Task: estimate the rev-vdW-DF2 result for SiH3N(CH3)2 on Si/Ti-terminated Ti5Si3(0001) (remark: the program warned about an electronic state).
Answer: vibrational zero-point energy change accompanying adsorption 0.03 eV, q_ads (Bader) -0.87 e, work function change upon adsorption at one adsorbate per 1.44 nm² -0.26 eV and harmonic ν_max of the adsorbate 3023 cm^-1